First-principles data

According to r2SCAN on HSE06 geometries, B on N's site next to a vacancy of N in h-BN [P63/mmc] (at the measured lattice, charge 0, spin 1/2, about Cs symmetry, nucleus: B with 2 N at 1.39 to 1.40 Å, 2.71 Å from the atom with the most spin) (remark: in a test radical the isotropic part was over 25% off the all-electron value) has an isotropic ¹¹B hyperfine coupling constant of -11.3 MHz and a ¹¹B anisotropic hyperfine constant b (A∥ = a + 2b) of 0.68 MHz.